[r²SCAN + spin-orbit coupling + Boltzmann transport with a constant mean free path] Ge1 Rh1 Y1 [Pnma], r²SCAN geometry, b < a < c setting (remark: the same calculation in r2SCAN missed its lab check): ordinary low-field Hall coefficient R_H for B ∥ a at 295 K (negative for electrons) = 3.16 ×10⁻¹⁰ m³/C, low-field ordinary Hall constant at 295 K for a field applied along the b direction (positive if hole-like) = 2.48 ×10⁻¹⁰ m³/C, low-field ordinary Hall coefficient R_H at 295 K for B ∥ c = -4.33 ×10⁻¹⁰ m³/C, ordinary Hall effect (OHE) coefficient averaged over orientations at 295 K (weak field, negative for electrons) = 0.437 ×10⁻¹⁰ m³/C
[r²SCAN + spin-orbit coupling + Boltzmann transport with a constant relaxation time] B2 Ga1 Rh5 Sc2 [P4/mbm], geometry optimized at the r²SCAN level (remark: the same calculation in r2SCAN missed its lab check on Hall coefficients for a constant mean free path; so anisotropic that a polycrystal's value can lie far from the mean): ordinary low-field Hall coefficient R_H for B ∥ a at 295 K (negative for electrons) = 6.34 ×10⁻¹⁰ m³/C, low-field ordinary Hall coefficient R_H at 295 K for B ∥ c = 18.6 ×10⁻¹⁰ m³/C, ordinary Hall effect (OHE) coefficient averaged over orientations at 295 K (weak field, negative for electrons) = 10.4 ×10⁻¹⁰ m³/C
[r²SCAN + spin-orbit coupling + Boltzmann transport with a constant mean free path] Ba1 Pt1 Sb1 [P-6m2], geometry optimized at the r²SCAN level (remark: the same calculation in r2SCAN missed its lab check; without dispersion, so weakly bound layers or chains may lie too far apart; so anisotropic that a polycrystal's value can lie far from the mean): ordinary low-field Hall coefficient R_H for B ∥ a at 295 K (negative for electrons) = 7.21 ×10⁻¹⁰ m³/C, low-field ordinary Hall coefficient R_H at 295 K for B ∥ c = 5.35 ×10⁻¹⁰ m³/C, ordinary Hall effect (OHE) coefficient averaged over orientations at 295 K (weak field, negative for electrons) = 6.59 ×10⁻¹⁰ m³/C
[PBEsol + Boltzmann transport with a constant relaxation time] L21 Ni2CuSb, geometry optimized at the r²SCAN level (remark: the same calculation in r2SCAN missed its lab check on Hall coefficients for a constant mean free path; the lattice has imaginary phonons at 295 K in one or more functionals): weak-field ordinary Hall coefficient at 295 K = 0.309 ×10⁻¹⁰ m³/C
[PBEsol + Boltzmann transport with a constant mean free path] B2 Ir1 V2 [Pnnm], structure optimized with r2SCAN, axes chosen so that b > a > c (remark: the same calculation in r2SCAN missed its lab check; a component's sign depends on the scattering that is assumed; so anisotropic that a polycrystal's value can lie far from the mean): ordinary low-field Hall coefficient R_H for B ∥ a at 295 K (negative for electrons) = -2.35 ×10⁻¹⁰ m³/C, low-field ordinary Hall constant at 295 K for a field applied along the b direction (positive if hole-like) = 0.462 ×10⁻¹⁰ m³/C, low-field ordinary Hall coefficient R_H at 295 K for B ∥ c = -0.015 ×10⁻¹⁰ m³/C, ordinary Hall effect (OHE) coefficient averaged over orientations at 295 K (weak field, negative for electrons) = -0.633 ×10⁻¹⁰ m³/C
[r²SCAN + Boltzmann transport with a constant relaxation time] Cl2 Ge3 La3 [C2/m], r²SCAN geometry, b < c < a setting (remark: this method missed its lab check on Hall coefficients for a constant mean free path; without dispersion, so weakly bound layers or chains may lie too far apart; the mean Hall coefficient's sign depends on the scattering that is assumed; so anisotropic that a polycrystal's value can lie far from the mean): ordinary Hall effect (OHE) coefficient averaged over orientations at 295 K (weak field, negative for electrons) = -4.79 ×10⁻¹⁰ m³/C
[HSE06 + Boltzmann transport with a constant relaxation time] Ir5Sn7 [I4mm], r2SCAN structure (remark: the same calculation in r2SCAN missed its lab check on Hall coefficients for a constant mean free path): ordinary low-field Hall coefficient R_H for B ∥ a at 295 K (negative for electrons) = 13.6 ×10⁻¹⁰ m³/C, low-field ordinary Hall coefficient R_H at 295 K for B ∥ c = 12.9 ×10⁻¹⁰ m³/C, ordinary Hall effect (OHE) coefficient averaged over orientations at 295 K (weak field, negative for electrons) = 13.4 ×10⁻¹⁰ m³/C
[r²SCAN + Boltzmann transport with a constant mean free path] Pd5 Se1 Zn1 [P4/mmm], geometry optimized at the r²SCAN level (remark: this method missed its lab check; a component's sign depends on the scattering that is assumed; the bands' parts of the mean Hall coefficient nearly cancel, so unequal scattering could change even its sign): ordinary low-field Hall coefficient R_H for B ∥ a at 295 K (negative for electrons) = 6.58 ×10⁻¹⁰ m³/C, low-field ordinary Hall coefficient R_H at 295 K for B ∥ c = -2.54 ×10⁻¹⁰ m³/C, ordinary Hall effect (OHE) coefficient averaged over orientations at 295 K (weak field, negative for electrons) = 3.54 ×10⁻¹⁰ m³/C
[HSE06 + Boltzmann transport with a constant relaxation time] As2 Ba1 Pt1 [Cmcm], structure optimized with r2SCAN, axes chosen so that b > a > c (remark: the same calculation in r2SCAN missed its lab check on Hall coefficients for a constant mean free path; so anisotropic that a polycrystal's value can lie far from the mean): ordinary low-field Hall coefficient R_H for B ∥ a at 295 K (negative for electrons) = -3.28 ×10⁻¹⁰ m³/C, low-field ordinary Hall constant at 295 K for a field applied along the b direction (positive if hole-like) = 1.30 ×10⁻¹⁰ m³/C, low-field ordinary Hall coefficient R_H at 295 K for B ∥ c = 7.78 ×10⁻¹⁰ m³/C, ordinary Hall effect (OHE) coefficient averaged over orientations at 295 K (weak field, negative for electrons) = 1.93 ×10⁻¹⁰ m³/C
[HSE06 + Boltzmann transport with a constant mean free path] Pd13Tl9 [P-3m1], r2SCAN structure (remark: the same calculation in r2SCAN missed its lab check; a component's sign depends on the scattering that is assumed): ordinary low-field Hall coefficient R_H for B ∥ a at 295 K (negative for electrons) = -5.45 ×10⁻¹⁰ m³/C, low-field ordinary Hall coefficient R_H at 295 K for B ∥ c = 1.07 ×10⁻¹⁰ m³/C, ordinary Hall effect (OHE) coefficient averaged over orientations at 295 K (weak field, negative for electrons) = -3.28 ×10⁻¹⁰ m³/C
[PBEsol + Boltzmann transport with a constant mean free path] Ba1 Mg2 Si2 [I4/mmm], geometry optimized at the r²SCAN level (remark: the same calculation in r2SCAN missed its lab check): ordinary low-field Hall coefficient R_H for B ∥ a at 295 K (negative for electrons) = -2.74 ×10⁻¹⁰ m³/C, low-field ordinary Hall coefficient R_H at 295 K for B ∥ c = -9.99 ×10⁻¹⁰ m³/C, ordinary Hall effect (OHE) coefficient averaged over orientations at 295 K (weak field, negative for electrons) = -5.16 ×10⁻¹⁰ m³/C
[PBEsol + Boltzmann transport with a constant mean free path] Sc2RuIn [P4/mmm], r2SCAN structure (remark: the same calculation in r2SCAN missed its lab check): ordinary low-field Hall coefficient R_H for B ∥ a at 295 K (negative for electrons) = 3.22 ×10⁻¹⁰ m³/C, low-field ordinary Hall coefficient R_H at 295 K for B ∥ c = 8.68 ×10⁻¹⁰ m³/C, ordinary Hall effect (OHE) coefficient averaged over orientations at 295 K (weak field, negative for electrons) = 5.04 ×10⁻¹⁰ m³/C
[r²SCAN + spin-orbit coupling + Boltzmann transport with a constant relaxation time] Au1 Ga1 Mg1 [P-62m], geometry optimized at the r²SCAN level (remark: the same calculation in r2SCAN missed its lab check on Hall coefficients for a constant mean free path; the mean Hall coefficient's sign depends on the scattering that is assumed): ordinary low-field Hall coefficient R_H for B ∥ a at 295 K (negative for electrons) = 0.865 ×10⁻¹⁰ m³/C, low-field ordinary Hall coefficient R_H at 295 K for B ∥ c = 4.44 ×10⁻¹⁰ m³/C, ordinary Hall effect (OHE) coefficient averaged over orientations at 295 K (weak field, negative for electrons) = 2.06 ×10⁻¹⁰ m³/C
[PBEsol + Boltzmann transport with a constant relaxation time] BaCuN [C2/c], r2SCAN structure, axes b < c < a (remark: the same calculation in r2SCAN missed its lab check on Hall coefficients for a constant mean free path; its Fermi surface is small, so slight doping could change this greatly; it has a gap, or nearly one, in some functional, so may be no metal; so anisotropic that a polycrystal's value can lie far from the mean): ordinary Hall effect (OHE) coefficient averaged over orientations at 295 K (weak field, negative for electrons) = -717 ×10⁻¹⁰ m³/C
[HSE06 + Boltzmann transport with a constant relaxation time] S6 Sn1 Ta3 [P63/mcm], geometry optimized at the r²SCAN level (remark: the same calculation in r2SCAN missed its lab check on Hall coefficients for a constant mean free path; so anisotropic that a polycrystal's value can lie far from the mean): ordinary low-field Hall coefficient R_H for B ∥ a at 295 K (negative for electrons) = 6.63 ×10⁻¹⁰ m³/C, low-field ordinary Hall coefficient R_H at 295 K for B ∥ c = 14.3 ×10⁻¹⁰ m³/C, ordinary Hall effect (OHE) coefficient averaged over orientations at 295 K (weak field, negative for electrons) = 9.19 ×10⁻¹⁰ m³/C
[HSE06 + Boltzmann transport with a constant mean free path] P1 Ti2 [P-62m], geometry optimized at the r²SCAN level (remark: the same calculation in r2SCAN missed its lab check): ordinary low-field Hall coefficient R_H for B ∥ a at 295 K (negative for electrons) = -6.60 ×10⁻¹⁰ m³/C, low-field ordinary Hall coefficient R_H at 295 K for B ∥ c = -1.90 ×10⁻¹⁰ m³/C, ordinary Hall effect (OHE) coefficient averaged over orientations at 295 K (weak field, negative for electrons) = -5.04 ×10⁻¹⁰ m³/C
[r²SCAN + spin-orbit coupling + Boltzmann transport with a constant mean free path] Ba1 Pt1 [P63/mmc], geometry optimized at the r²SCAN level (remark: the same calculation in r2SCAN missed its lab check; a component's sign depends on the scattering that is assumed): ordinary low-field Hall coefficient R_H for B ∥ a at 295 K (negative for electrons) = -8.51 ×10⁻¹⁰ m³/C, low-field ordinary Hall coefficient R_H at 295 K for B ∥ c = 16.1 ×10⁻¹⁰ m³/C, ordinary Hall effect (OHE) coefficient averaged over orientations at 295 K (weak field, negative for electrons) = -0.300 ×10⁻¹⁰ m³/C
[LAK + Boltzmann transport with a constant mean free path] ScNi2 [Fd-3m], r2SCAN structure (remark: the same calculation in r2SCAN missed its lab check): weak-field ordinary Hall coefficient at 295 K = 0.824 ×10⁻¹⁰ m³/C
[r²SCAN + Boltzmann transport with a constant mean free path] In3 Mg1 [Pm-3m], geometry optimized at the r²SCAN level (remark: this method missed its lab check; the mean Hall coefficient's sign depends on the scattering that is assumed; the bands' parts of the mean Hall coefficient nearly cancel, so unequal scattering could change even its sign): weak-field ordinary Hall coefficient at 295 K = 0.151 ×10⁻¹⁰ m³/C
[r²SCAN + Boltzmann transport with electron-phonon scattering] Cu (remark: this method missed its lab check on Hall coefficients for a constant mean free path): weak-field ordinary Hall coefficient at 295 K = -0.399 ×10⁻¹⁰ m³/C, phonon-limited Hall mobility μ_H at 295 K = 24 cm²/Vs
[r²SCAN + spin-orbit coupling + Boltzmann transport with a constant mean free path] rutile NbO2 [P42/mnm], geometry optimized at the r²SCAN level (remark: the same calculation in r2SCAN missed its lab check; the lattice has imaginary phonons at 295 K in one or more functionals; so anisotropic that a polycrystal's value can lie far from the mean): ordinary low-field Hall coefficient R_H for B ∥ a at 295 K (negative for electrons) = -1.99 ×10⁻¹⁰ m³/C, low-field ordinary Hall coefficient R_H at 295 K for B ∥ c = -0.577 ×10⁻¹⁰ m³/C, ordinary Hall effect (OHE) coefficient averaged over orientations at 295 K (weak field, negative for electrons) = -1.52 ×10⁻¹⁰ m³/C
[r²SCAN + Boltzmann transport with a constant mean free path] Al1 Ni1 Y1 [P-62m], geometry optimized at the r²SCAN level (remark: this method missed its lab check; a component's sign depends on the scattering that is assumed; the bands' parts of the mean Hall coefficient nearly cancel, so unequal scattering could change even its sign; so anisotropic that a polycrystal's value can lie far from the mean): ordinary low-field Hall coefficient R_H for B ∥ a at 295 K (negative for electrons) = 0.775 ×10⁻¹⁰ m³/C, low-field ordinary Hall coefficient R_H at 295 K for B ∥ c = -0.196 ×10⁻¹⁰ m³/C, ordinary Hall effect (OHE) coefficient averaged over orientations at 295 K (weak field, negative for electrons) = 0.451 ×10⁻¹⁰ m³/C
[r²SCAN + spin-orbit coupling + Boltzmann transport with a constant relaxation time] BaTiSe3 [P63/mmc], r2SCAN structure (remark: the same calculation in r2SCAN missed its lab check on Hall coefficients for a constant mean free path; without dispersion, so weakly bound layers or chains may lie too far apart; so anisotropic that a polycrystal's value can lie far from the mean): ordinary low-field Hall coefficient R_H for B ∥ a at 295 K (negative for electrons) = -45.4 ×10⁻¹⁰ m³/C, low-field ordinary Hall coefficient R_H at 295 K for B ∥ c = 188 ×10⁻¹⁰ m³/C, ordinary Hall effect (OHE) coefficient averaged over orientations at 295 K (weak field, negative for electrons) = 32.3 ×10⁻¹⁰ m³/C
[r²SCAN + spin-orbit coupling + Boltzmann transport with a constant mean free path] Sn2 Y1 Zn1 [P4/nmm], geometry optimized at the r²SCAN level (remark: the same calculation in r2SCAN missed its lab check): ordinary low-field Hall coefficient R_H for B ∥ a at 295 K (negative for electrons) = 3.64 ×10⁻¹⁰ m³/C, low-field ordinary Hall coefficient R_H at 295 K for B ∥ c = 1.98 ×10⁻¹⁰ m³/C, ordinary Hall effect (OHE) coefficient averaged over orientations at 295 K (weak field, negative for electrons) = 3.08 ×10⁻¹⁰ m³/C